First-principles data

* Y₃Cu₂Al₄ (space group C2/m, No. 12): DFT (r2SCAN) second-order elastic constant C44 66.5 GPa, second-order elastic constant C55 45.0 GPa, second-order elastic constant C66 62.9 GPa, second-order elastic constant C15 -11.5 GPa, second-order elastic constant C25 0.5 GPa, second-order elastic constant C35 -17.8 GPa